r2SCAN molecular dynamics gives the recoil ejection of N from the surface of N-modified Cu(111) (4.6 N nm⁻² added to the bare surface) (T = 0 K, cell area A = 0.66 nm², E_recoil = 5.551 eV, outward and ⊥ surface, N bound to 4 substrate Cu atoms, height −0.03 Å relative to the topmost atom, single trajectory) a force pulling the N atom back toward the surface at 6.31 fs of 3.19 eV/Å, a force pulling the N atom back toward the surface at 13.8 fs of 3.60 eV/Å, a force pulling the N atom back toward the surface at 24.16 fs of 1.54 eV/Å, a force pulling the N atom back toward the surface at 35.41 fs of 0.73 eV/Å, a force pulling the N atom back toward the surface at 51.41 fs of 0.33 eV/Å and a force pulling the N atom back toward the surface at 71.06 fs of 0.10 eV/Å.